DFT results

MoO(PO$_{4}$) in Cc, (11$\bar{1}$) surface plane by r²SCAN+U => surface energy γ 1.2 J/m^2